Crystal, Symmetry, System, Theory, Remark, Result
Zn12Cu3Ca2Li2, "R-3m, no. 166", -, r²SCAN, -, formation energy -0.25 eV per atom
Zr2Pb4Ba3O7S4, "I4/mmm, no. 139", -, r²SCAN, -, formation energy -2.33 eV per atom
TaHfN2, "P63/mmc, no. 194", -, r²SCAN, -, volume 11.0 Å³ per atom
YSiHBrF3, "P2/m, no. 10", -, "an independent-particle absorption spectrum (r²SCAN, shifted to HSE06's gap)", -, calculated height of the onset of absorption above the band gap 0.05 eV; birefringence at 589 nm 0.294; refractive index at 589 nm 1.76
Mo2FeSrBa2O9, "P4mm, no. 99", -, r²SCAN, -, net magnetic moment 0.00 μB per atom
InSm3S, "Pnma, no. 62", -, r²SCAN+rVV10, 4f moments left out; the magnetic order is undecided, net magnetic moment 0.19 μB per atom
InKAs4, "Pnma, no. 62", -, r²SCAN, -, calculated least direct gap 0.10 eV
Ge4S5, "P-3m1, no. 164", -, r²SCAN+rVV10, -, plasma frequency along a 3.00 eV; plasma frequency along b 3.00 eV; plasma frequency along c 2.13 eV; highest plasma frequency of any direction 3.00 eV
Ir2SnBaO6, "Cmcm, no. 63", -, HSE, -, calculated band gap 3.03 eV
ordered Cd0.5Zn0.5Sb1.5As0.5, "P41, no. 76", temperature: 300, r²SCAN, -, lattice thermal conductivity along c at 300 K by the Boltzmann equation in r2SCAN 3.24 W/(m K)
Pt2Re, "P-3m1, no. 164", -, DFT-LDA, -, volume 14.5 Å³ per atom
NbBi3O7, "P-1, no. 2", -, HSE, -, "electronic permittivity 5.54; lowest optical vibration at Γ -97 cm⁻¹; highest vibration at Γ, with the longitudinal shift 825 cm⁻¹"